Calculated properties

C12H13FO4 (P21) by r2SCAN+rVV10 => mean net atomic charge of C from Bader analysis 0.33 e, mean net atomic charge of H from Bader analysis 0.11 e, mean net atomic charge of O from Bader analysis -1.19 e, mean net atomic charge of F from Bader analysis -0.69 e
Ba2Pd5Ge4 (Cmce) by r2SCAN => mean net atomic charge of Ba from Bader analysis 1.32 e, mean net atomic charge of Pd from Bader analysis -0.53 e, mean net atomic charge of Ge from Bader analysis 0.01 e
RaCrN2 (Cmce) by r2SCAN => mean net atomic charge of Ra from Bader analysis 1.47 e, mean net atomic charge of Cr from Bader analysis 1.53 e, mean net atomic charge of N from Bader analysis -1.50 e
ScZrZn2Ga2 (P-3m1) by r2SCAN => mean net atomic charge of Sc from Bader analysis 1.47 e, mean net atomic charge of Zr from Bader analysis 1.30 e, mean net atomic charge of Zn from Bader analysis -0.52 e, mean net atomic charge of Ga from Bader analysis -0.87 e
NaInTaCl6 (P-31c) by r2SCAN+rVV10 => mean net atomic charge of Na from Bader analysis 0.88 e, mean net atomic charge of In from Bader analysis 0.86 e, mean net atomic charge of Ta from Bader analysis 2.30 e, mean net atomic charge of Cl from Bader analysis -0.67 e
Ag2AlSnSe4 (I-4) by r2SCAN+rVV10 => mean net atomic charge of Ag from Bader analysis 0.33 e, mean net atomic charge of Al from Bader analysis 2.21 e, mean net atomic charge of Sn from Bader analysis 1.06 e, mean net atomic charge of Se from Bader analysis -0.98 e
YZrB4 (Immm) by r2SCAN => mean net atomic charge of Y from Bader analysis 1.61 e, mean net atomic charge of Zr from Bader analysis 1.63 e, mean net atomic charge of B from Bader analysis -0.81 e
Y2MnZnC (P4/mmm) by r2SCAN => mean net atomic charge of Y from Bader analysis 1.64 e, mean net atomic charge of Mn from Bader analysis 0.21 e, mean net atomic charge of Zn from Bader analysis -1.44 e, mean net atomic charge of C from Bader analysis -2.04 e
Y3Mg3PtAu2 (P-62m) by r2SCAN => mean net atomic charge of Y from Bader analysis 1.67 e, mean net atomic charge of Mg from Bader analysis 1.41 e, mean net atomic charge of Pt from Bader analysis -3.72 e, mean net atomic charge of Au from Bader analysis -2.76 e
Mn5S6 (C2/m) by r2SCAN => mean net atomic charge of Mn from Bader analysis 1.32 e, mean net atomic charge of S from Bader analysis -1.10 e
Ca2IrGa (R3m) by r2SCAN+rVV10 => mean net atomic charge of Ca from Bader analysis 1.13 e, mean net atomic charge of Ir from Bader analysis -2.19 e, mean net atomic charge of Ga from Bader analysis -0.08 e
Sr2Au3Al4Ge (P-4m2) by r2SCAN => mean net atomic charge of Sr from Bader analysis 1.39 e, mean net atomic charge of Au from Bader analysis -2.50 e, mean net atomic charge of Al from Bader analysis 1.50 e, mean net atomic charge of Ge from Bader analysis -1.30 e
LaPt2GeSb (P21/m) by r2SCAN => mean net atomic charge of La from Bader analysis 1.63 e, mean net atomic charge of Pt from Bader analysis -1.08 e, mean net atomic charge of Ge from Bader analysis 0.25 e, mean net atomic charge of Sb from Bader analysis 0.28 e
Ba4CaMg5 (P4/mmm) by r2SCAN => mean net atomic charge of Ba from Bader analysis 0.90 e, mean net atomic charge of Ca from Bader analysis 1.19 e, mean net atomic charge of Mg from Bader analysis -0.95 e
β-silver orthovanadate by r2SCAN => mean net atomic charge of Ag from Bader analysis 0.69 e, mean net atomic charge of V from Bader analysis 2.22 e, mean net atomic charge of O from Bader analysis -1.07 e
Na4LiReO6 (C2/m) by r2SCAN => mean net atomic charge of Na from Bader analysis 0.87 e, mean net atomic charge of Li from Bader analysis 0.91 e, mean net atomic charge of Re from Bader analysis 3.11 e, mean net atomic charge of O from Bader analysis -1.25 e
V12IrGa3 (Pmmm) by r2SCAN => mean net atomic charge of V from Bader analysis 0.49 e, mean net atomic charge of Ir from Bader analysis -2.42 e, mean net atomic charge of Ga from Bader analysis -1.16 e
NaHf2VF11 (C2/m) by r2SCAN+U => mean net atomic charge of Na from Bader analysis 0.92 e, mean net atomic charge of Hf from Bader analysis 2.93 e, mean net atomic charge of V from Bader analysis 1.67 e, mean net atomic charge of F from Bader analysis -0.77 e
Tl4CaBr6 (R-3c) by r2SCAN+rVV10 => mean net atomic charge of Tl from Bader analysis 0.69 e, mean net atomic charge of Ca from Bader analysis 1.54 e, mean net atomic charge of Br from Bader analysis -0.72 e
Ca2CeZrAs4 (P2/m) by r2SCAN => mean net atomic charge of Ca from Bader analysis 1.43 e, mean net atomic charge of Ce from Bader analysis 1.64 e, mean net atomic charge of Zr from Bader analysis 1.85 e, mean net atomic charge of As from Bader analysis -1.59 e
AgPdRhO4 (Imma) by r2SCAN => mean net atomic charge of Ag from Bader analysis 0.77 e, mean net atomic charge of Pd from Bader analysis 1.38 e, mean net atomic charge of Rh from Bader analysis 1.40 e, mean net atomic charge of O from Bader analysis -0.89 e
Y4NiPd3 (Pmm2) by r2SCAN => mean net atomic charge of Y from Bader analysis 1.61 e, mean net atomic charge of Ni from Bader analysis -1.47 e, mean net atomic charge of Pd from Bader analysis -1.66 e
Ca4ZnGa (P4/mmm) by r2SCAN => mean net atomic charge of Ca from Bader analysis 1.15 e, mean net atomic charge of Zn from Bader analysis -2.45 e, mean net atomic charge of Ga from Bader analysis -2.14 e
Ba2Zn3InGa4 (P-4m2) by r2SCAN => mean net atomic charge of Ba from Bader analysis 1.21 e, mean net atomic charge of Zn from Bader analysis -0.24 e, mean net atomic charge of In from Bader analysis -0.11 e, mean net atomic charge of Ga from Bader analysis -0.39 e
Sc2FeIn8 (P4/mmm) by r2SCAN => mean net atomic charge of Sc from Bader analysis 1.38 e, mean net atomic charge of Fe from Bader analysis -0.11 e, mean net atomic charge of In from Bader analysis -0.33 e
Cs5HgBi2 (C2/c) by r2SCAN+rVV10 => mean net atomic charge of Cs from Bader analysis 0.65 e, mean net atomic charge of Hg from Bader analysis -0.56 e, mean net atomic charge of Bi from Bader analysis -1.34 e
Tl3AgMn2Se6 (C2/m) by r2SCAN => mean net atomic charge of Tl from Bader analysis 0.54 e, mean net atomic charge of Ag from Bader analysis 0.43 e, mean net atomic charge of Mn from Bader analysis 1.18 e, mean net atomic charge of Se from Bader analysis -0.73 e
Tl2PuTe3 (C2/m) by r2SCAN+rVV10 => mean net atomic charge of Tl from Bader analysis 0.46 e, mean net atomic charge of Pu from Bader analysis 1.59 e, mean net atomic charge of Te from Bader analysis -0.84 e
Pu3Au4Al2 (C2/m) by r2SCAN => mean net atomic charge of Pu from Bader analysis 1.38 e, mean net atomic charge of Au from Bader analysis -1.72 e, mean net atomic charge of Al from Bader analysis 1.37 e
YSc3Hf (P-1) by r2SCAN => mean net atomic charge of Y from Bader analysis 0.73 e, mean net atomic charge of Sc from Bader analysis 0.75 e, mean net atomic charge of Hf from Bader analysis -2.85 e
Co8O2(AsO6)(AsO4)2 (C2/m) by r2SCAN+U => mean net atomic charge of Co from Bader analysis 1.44 e, mean net atomic charge of As from Bader analysis 2.82 e, mean net atomic charge of O from Bader analysis -1.25 e
CeS2Cl2 (C2/m) by r2SCAN+rVV10 => mean net atomic charge of Ce from Bader analysis 2.04 e, mean net atomic charge of S from Bader analysis -0.38 e, mean net atomic charge of Cl from Bader analysis -0.63 e